DFT results

According to r2SCAN on HSE06 geometries, Ga_Si-N_O in alpha-quartz SiO2 (charge +1, spin 1/2, about C1 symmetry, nucleus: O with 1 N at 1.33 Å and 1 Si at 1.73 Å, 1.33 Å from the atom with the most spin) (remark: in a test radical the isotropic part was over 25% off the all-electron value) has a ¹⁷O hyperfine coupling (Axx + Ayy + Azz)/3 of -47.2 MHz and an anisotropic ¹⁷O hyperfine coupling constant b (A∥ = a + 2b) of -48.8 MHz.